Compound, Symmetry, System, lab value, Functional, Remark, Computed band gap [eV]
Ti3Mo3Al2 intermetallic, Pmm2, using the W3Mo3Al2 cell parameters, -, r²SCAN+D3(BJ)+SOC, -, 0.00
GeSi2, P-3m1, at 1 GPa, -, DFT-r2SCAN, -, 0.73
hafnium tin oxide (HfSnO4), Cmmm, +1% isotropic strain within the (001) plane, -, DFT-HSE06, -, 4.03
Zn2Pb3Te5, I-4m2, on the lattice of Zn2Hg3Te5, -, DFT-HSE06, -, 0.42
vanadium oxide (V2O5), P-1, under uniaxial strain of -2% in the [100] direction, V2O5 (phase not stated): optical gap 2.2 eV (undoped), rVV10, doubtful, 1.65
CrIr intermetallic, P4/mmm, -, -, MS-PBEl, -, 0.00
SrB2O4, Cccm, using the CaB2O4 cell parameters, -, B3LYP, -, 7.74
magnesium lead sulfide (MgPb3S4), C2/m, -, -, DD-r²SCANH, -, 1.31